DFT results

Task: estimate the DFT-r2SCAN result for HfPdCuSi₂ (I4̄m2).
Answer: resistivity–mean free path product along the worst axis 17.0 ×10⁻¹⁶ Ω m²

Q: What does DFT-r2SCAN give for Au₉Zn₄ (I4/m)?
A: The resistivity–mean free path product along the worst axis is 10.9 ×10⁻¹⁶ Ω m².

Task: estimate the DFT-r2SCAN result for AgZn₄Ga₄ (I4/mmm).
Answer: resistivity–mean free path product along the worst axis 8.61 ×10⁻¹⁶ Ω m²

Task: estimate the DFT-r2SCAN result for Zr₄ZnP (P4/mcc).
Answer: resistivity–mean free path product along the worst axis 18.0 ×10⁻¹⁶ Ω m²

Task: estimate the DFT-r2SCAN result for Sc₃HfTi₂N₆ (C2/m).
Answer: resistivity–mean free path product along the worst axis 10.9 ×10⁻¹⁶ Ω m²

Q: What does DFT-r2SCAN give for Sc6InP2Se3 (C2/m)?
A: The resistivity–mean free path product along the worst axis is 34.6 ×10⁻¹⁶ Ω m².

Task: estimate the r2SCAN+rVV10 result for RhAu₂Bi₄ (C2/m).
Answer: resistivity–mean free path product along the worst axis 27.0 ×10⁻¹⁶ Ω m²

Task: estimate the r2SCAN+rVV10 result for Ba₂CaRh (Immm).
Answer: resistivity–mean free path product along the worst axis 39.9 ×10⁻¹⁶ Ω m² and current spin polarisation P 9 %

Task: estimate the DFT-r2SCAN result for FeRuSb₄ (P2/m).
Answer: resistivity–mean free path product along the worst axis 89.1 ×10⁻¹⁶ Ω m²

Task: estimate the DFT-r2SCAN result for TiNbMoGa (P4mm).
Answer: resistivity–mean free path product along the worst axis 24.9 ×10⁻¹⁶ Ω m²

Q: What does DFT-r2SCAN give for PrMn2Ge2 (I4/mmm)?
A: The resistivity–mean free path product along the worst axis is 42.0 ×10⁻¹⁶ Ω m².

Q: What does DFT-r2SCAN give for Ba₆Zn₅ (Immm)?
A: The resistivity–mean free path product along the worst axis is 33.5 ×10⁻¹⁶ Ω m² and the current spin polarisation P is 13 %.